## orthorhombic MoReS2Te2 (Imm2, #44), (001)-plane biaxial strain: -1%
DFT (PBEsol) results
lattice constant a: 6.882 Å
lattice constant b: 7.159 Å
lattice constant c: 10.29 Å
density: 7.883 g/cm³
mean distance to the nearest neighbour: 2.480 Å
shortest distance from Mo to its first shell of neighbours: 2.337 Å

## rhombohedral As5Ga3In2 (R3m, #160), (0001)-plane biaxial strain: +1.5%
DFT (PBEsol) results
lattice constant a: 4.185 Å
lattice constant c: 50.25 Å
density: 5.317 g/cm³
mean distance to the nearest neighbour: 2.495 Å
shortest distance from In to its first shell of neighbours: 2.596 Å
longest distance from In to its first shell of neighbours: 2.634 Å

## rhombohedral Si5WZr4 (R-3m, #166)
r2SCAN meta-GGA results
lattice constant a: 3.771 Å
lattice constant c: 45.78 Å
density: 6.089 g/cm³
mean distance to the nearest neighbour: 2.642 Å
shortest distance from Si to its first shell of neighbours: 2.512 Å
longest distance from Si to its first shell of neighbours: 2.702 Å

## trigonal MgNiO2 (P3m1, #156)
DFT (PBE) results
lattice constant a: 3.008 Å
lattice constant c: 14.50 Å
density: 5.042 g/cm³
mean distance to the nearest neighbour: 2.111 Å

## trigonal Cd2S3SeZn2 (P3m1, #156)
DFT (PBEsol) results
lattice constant a: 3.976 Å
lattice constant c: 13.26 Å
density: 4.855 g/cm³
mean distance to the nearest neighbour: 2.406 Å
shortest distance from Zn to its first shell of neighbours: 2.317 Å
longest distance from Zn to its first shell of neighbours: 2.435 Å

## hexagonal AlGaO6Sc2 (P-6m2, #187), P = 4 GPa
DFT-LDA results
lattice constant a: 3.208 Å
lattice constant c: 11.42 Å
density: 4.612 g/cm³
mean distance to the nearest neighbour: 1.909 Å
shortest distance from O to its first shell of neighbours: 1.829 Å
longest distance from O to its first shell of neighbours: 2.095 Å

## TaVN2 (Imm2), -3% uniaxial strain along [010]
DFT (PBE) results
lattice constant a: 2.892 Å
lattice constant b: 10.80 Å
lattice constant c: 4.967 Å
density: 11.13 g/cm³
mean distance to the nearest neighbour: 2.106 Å
shortest distance from V to its first shell of neighbours: 2.106 Å

## monoclinic Al7GaP8 (Pm, #6), -1% uniaxial strain parallel to [010]
r2SCAN meta-GGA results
lattice constant a: 6.361 Å
lattice constant b: 7.654 Å
lattice constant c: 6.712 Å
density: 2.573 g/cm³
mean distance to the nearest neighbour: 2.361 Å
shortest distance from Ga to its first shell of neighbours: 2.362 Å

## orthorhombic BaO6Ru2Sr (Imm2, #44), (001)-plane biaxial strain: +0.8%
DFT (PBE) results
lattice constant a: 5.708 Å
lattice constant b: 8.061 Å
lattice constant c: 5.666 Å
density: 6.664 g/cm³
mean distance to the nearest neighbour: 2.137 Å
shortest distance from Ru to its first shell of neighbours: 2.016 Å

## PbNi2V2O8 (R-3)
PBE+U results
lattice constant a: 5.060 Å
lattice constant c: 22.08 Å

## orthorhombic C2TaTi (Pmmn, #59), +0.8% uniaxial strain parallel to [100]
r2SCAN meta-GGA results
lattice constant a: 3.137 Å
lattice constant b: 4.402 Å
lattice constant c: 6.199 Å
density: 9.809 g/cm³
mean distance to the nearest neighbour: 2.190 Å
shortest distance from Ta to its first shell of neighbours: 2.195 Å

## hexagonal Cu4InV (P6_3mc, #186)
DFT (PBE) results
lattice constant a: 4.949 Å
lattice constant c: 8.018 Å

## monoclinic Re2Se7TeW2 (Pm, #6), +1.5% uniaxial strain parallel to [100]
PBE+D3(BJ) results
lattice constant a: 5.902 Å
lattice constant b: 3.229 Å
lattice constant c: 12.92 Å
density: 9.578 g/cm³
mean distance to the nearest neighbour: 2.537 Å
shortest distance from Se to its first shell of neighbours: 2.477 Å

## orthorhombic ClCu2I (Pmc2_1, #26)
DFT (PBE) results
lattice constant a: 4.118 Å
lattice constant b: 6.990 Å
lattice constant c: 6.720 Å
density: 4.969 g/cm³
mean distance to the nearest neighbour: 2.439 Å

## ZnSiN2 (P3m1)
DFT (PBE) results
lattice constant a: 3.073 Å
lattice constant c: 5.271 Å
density: 4.681 g/cm³
mean distance to the nearest neighbour: 1.792 Å
shortest distance from Zn to its first shell of neighbours: 1.958 Å
longest distance from Zn to its first shell of neighbours: 2.125 Å

## orthorhombic LaTe6Y (Amm2, #38), (001)-plane biaxial strain: +0.5%
PBE+D3(BJ) results
lattice constant a: 4.351 Å
lattice constant b: 4.349 Å
lattice constant c: 25.59 Å
density: 6.812 g/cm³
mean distance to the nearest neighbour: 3.138 Å
shortest distance from Te to its first shell of neighbours: 3.076 Å

## orthorhombic O2SZn3 (Cmc2_1, #36)
r2SCAN meta-GGA results
lattice constant a: 10.32 Å
lattice constant b: 5.880 Å
lattice constant c: 5.545 Å
density: 5.138 g/cm³
mean distance to the nearest neighbour: 2.042 Å

## HfZrO4 (Pmmn), -2% biaxial strain in the (001) plane
DFT (PBEsol) results
lattice constant a: 3.498 Å
lattice constant b: 3.498 Å
lattice constant c: 10.41 Å
density: 8.705 g/cm³
mean distance to the nearest neighbour: 2.047 Å
shortest distance from Zr to its first shell of neighbours: 2.053 Å

## tetragonal Cl2Cu4O (I4/mmm, #139)
DFT (PBEsol) results
lattice constant a: 3.711 Å
lattice constant c: 14.59 Å
density: 5.636 g/cm³
mean distance to the nearest neighbour: 2.132 Å
shortest distance from O to its first shell of neighbours: 1.856 Å
longest distance from O to its first shell of neighbours: 1.856 Å

## HfMnSi (Pnma)
DFT (PBE) results
lattice constant a: 6.500 Å
lattice constant b: 3.671 Å
lattice constant c: 7.582 Å

## rhombohedral FeNi (R-3m, #166), (0001)-plane biaxial strain: +0.5%
DFT (PBEsol) results
lattice constant a: 2.490 Å
lattice constant c: 12.21 Å
density: 8.706 g/cm³
mean distance to the nearest neighbour: 2.490 Å
shortest distance from Ni to its first shell of neighbours: 2.490 Å
longest distance from Ni to its first shell of neighbours: 2.491 Å
expt.: unstrained FeNi (tetrataenite, P4/mmm): density = 8.28 g/cm³

## hexagonal AlAsBN (P-6m2, #187)
PBE+D3(BJ) results
lattice constant a: 3.257 Å
lattice constant c: 6.483 Å
density: 3.532 g/cm³
mean distance to the nearest neighbour: 1.881 Å
shortest distance from B to its first shell of neighbours: 1.881 Å
longest distance from B to its first shell of neighbours: 1.881 Å

## trigonal In4SSe3 (P3m1, #156), (0001)-plane biaxial strain: +1.2%
PBE+D3(BJ) results
lattice constant a: 4.047 Å
lattice constant c: 16.32 Å
density: 5.224 g/cm³
mean distance to the nearest neighbour: 2.641 Å
shortest distance from Se to its first shell of neighbours: 2.661 Å
longest distance from Se to its first shell of neighbours: 2.664 Å

## hexagonal CrMoSn4 (P6_222, #180)
DFT (PBE) results
lattice constant a: 5.507 Å
lattice constant c: 14.11 Å

## monoclinic O5TiW (Pm, #6)
DFT (PBEsol) results
lattice constant a: 6.121 Å
lattice constant b: 3.709 Å
lattice constant c: 7.336 Å
density: 6.224 g/cm³
mean distance to the nearest neighbour: 1.860 Å
β of the conventional cell: 92.83 °

## monoclinic AlGa5N6 (Cm, #8), -1.2% uniaxial strain parallel to [010]
DFT (PBE) results
lattice constant a: 11.83 Å
lattice constant b: 3.165 Å
lattice constant c: 7.632 Å
density: 5.533 g/cm³
mean distance to the nearest neighbour: 1.941 Å
shortest distance from N to its first shell of neighbours: 1.904 Å

## monoclinic GeIr2Pt2Si3 (Pm, #6)
DFT (PBE) results
lattice constant a: 5.523 Å
lattice constant b: 3.602 Å
lattice constant c: 6.155 Å
density: 12.63 g/cm³
mean distance to the nearest neighbour: 2.426 Å
β of the conventional cell: 90.19 °

## trigonal ClPZr (P3m1, #156), (0001)-plane biaxial strain: -1.2%
PBE+D3(BJ) results
lattice constant a: 3.612 Å
lattice constant c: 5.930 Å
density: 3.907 g/cm³
mean distance to the nearest neighbour: 2.563 Å
shortest distance from Cl to its first shell of neighbours: 2.702 Å
longest distance from Cl to its first shell of neighbours: 2.702 Å

## monoclinic Ge8SSe4Te3 (Pm, #6), +3% uniaxial strain parallel to [010]
rev-vdW-DF2 results
lattice constant a: 8.405 Å
lattice constant b: 4.149 Å
lattice constant c: 11.57 Å
density: 5.399 g/cm³
mean distance to the nearest neighbour: 2.612 Å
shortest distance from Ge to its first shell of neighbours: 2.409 Å

## monoclinic AlAs3Ga3Sb (Pm, #6)
DFT (PBEsol) results
lattice constant a: 7.081 Å
lattice constant b: 4.091 Å
lattice constant c: 7.089 Å
density: 4.995 g/cm³
mean distance to the nearest neighbour: 2.477 Å
β of the conventional cell: 109.4 °

## monoclinic Si2TiZr (P2_1/m, #11), (001)-plane biaxial strain: +1.6%
DFT (PBE) results
lattice constant a: 5.265 Å
lattice constant b: 3.783 Å
lattice constant c: 6.724 Å
density: 4.843 g/cm³
mean distance to the nearest neighbour: 2.575 Å
shortest distance from Si to its first shell of neighbours: 2.457 Å

## trigonal Mg2O3Zn (P-3m1, #164), -1.5% uniaxial strain parallel to [0001]
DFT (PBEsol) results
lattice constant a: 3.006 Å
lattice constant c: 7.199 Å
density: 4.774 g/cm³
mean distance to the nearest neighbour: 2.101 Å
shortest distance from O to its first shell of neighbours: 2.091 Å
longest distance from O to its first shell of neighbours: 2.131 Å